First-principles data

| compound | case | theory | remark | result |
|---|---|---|---|---|
| baddeleyite-type HfO2 | C substitutional on O complexed with a La substitutional on Hf (C_O–La_Hf), charge -2, spin 1/2, on the O site with 4 Hf at a mean 2.20 Å, about C1 symmetry, nucleus: O with 3 Hf at 2.03 to 2.10 Å, 2.84 Å from the atom with the most spin | r2SCAN on HSE06 geometries | in a test radical the isotropic part was over 25% off the all-electron value | Fermi contact hyperfine coupling a_iso of ¹⁷O -6.84 MHz; uniaxial hyperfine constant b of the oxygen-17 nucleus (A∥ = a + 2b) -2.25 MHz |
| α-cristobalite SiO2(101) with 4.9 single silanols per nm² | band of the Si-O stretch of OH bonded to Si (one mode per cell) at the reacting site after the step O-H* + GaMe3 → O-GaMe2* + CH4, 1.6 nm² cell | rev-vdW-DF2 | the product may have lower forms | avg. bond length (stretching bonds) 1.642 Å |